{"formula": "orthorhombic Sn₂PbBaO₆", "sg": "Amm2", "xc": "DFT (r2SCAN)", "enthalpy of formation [eV atom⁻¹]": -2.05}
{"formula": "hexagonal Al₃Ni₂RhHf₃", "sg": "P6̄2m", "xc": "DFT (PBEsol)", "bulk elastic modulus [GPa]": 160}
{"formula": "tetragonal Co₃ZrHf₂", "sg": "P4/mmm", "xc": "DFT-LDA", "remark": "doubtful", "net magnetic moment μ [μ_B/atom]": 0.00}
{"formula": "monoclinic Ca₂Si₃O₈", "sg": "C2/m", "case": "-1% biaxial strain in the (001) plane", "xc": "PBEsol+D3(BJ)", "calculated Eg (direct) [eV]": 4.825}
{"formula": "Nb3TeI7", "sg": "P3m1", "case": "-0.8% uniaxial strain along [11-20]", "xc": "HSE06+D3(BJ)", "calculated band gap Eg [eV]": 1.18}
{"formula": "orthorhombic Ni₅CoFeMn", "sg": "Amm2", "xc": "v2-sregTM", "calculated band gap Eg [eV]": 0.00}
{"formula": "orthorhombic InPt₆Ge", "sg": "Fmmm", "xc": "SevenNet-0 (machine-learned potential)", "mean atomic volume [Å³/atom]": 16.2}
{"formula": "tetragonal Sc₂Y₂O", "sg": "P4/mmm", "case": "at 6 GPa", "xc": "DFT (r2SCAN)", "lattice constant a [Å]": 4.911, "length of lattice vector c [Å]": 4.210, "D_calc [g/cm^3]": 4.639, "⟨dNN⟩ [Å]": 2.471, "min. O–1NN distance [Å]": 2.105, "longest O bond length in the first coordination shell [Å]": 2.105}
{"formula": "trigonal W₂NbSe₂Te₄", "sg": "P3m1", "xc": "optPBE-vdW", "average DOS within approximately ±0.2 eV of the Fermi level [states/eV per atom]": 0.506}
{"formula": "triclinic In₂MgSeSTe₂", "sg": "P1", "case": "P1 order with 67% unlike pairs", "xc": "DFT-LDA", "calculated band gap Eg [eV]": 0.96}
{"formula": "orthorhombic ZnPd₃O₆", "sg": "Cmmm", "case": "-1% uniaxial strain along [010]", "xc": "hybrid DFT (HSE06)", "mean atomic volume [Å³/atom]": 10.8}
{"formula": "rhombohedral AgSr₂O₂I", "sg": "R3̄m", "case": "on the lattice of Sr2AgO2Br", "xc": "DFT (PBEsol)", "conduction-band effective mass [m₀]": 0.79}
{"formula": "rhombohedral Mn₃CrW₂", "sg": "R3̄m", "xc": "PBEsol+DMFT", "maximum long-time d-shell magnetic moment in the paramagnetic phase [μ_B]": 0.456, "largest equal-time local magnetic moment of any d shell [μ_B]": 2.012, "mass enhancement m*/m": 1.386}
{"formula": "trigonal Lu₃C₂", "sg": "P3̄m1", "xc": "DFT (r2SCAN)", "enthalpy of formation [eV atom⁻¹]": -0.56}
{"formula": "rhombohedral ZrBaP₂", "sg": "R3̄m", "xc": "DFT (PBEsol)", "remark": "without LO-TO splitting", "top zone-centre optical mode [cm-1]": 311}
{"formula": "trigonal HfWS₂Se₂", "sg": "P3m1", "xc": "r2SCAN+rVV10", "mean atomic volume [Å³/atom]": 21.7}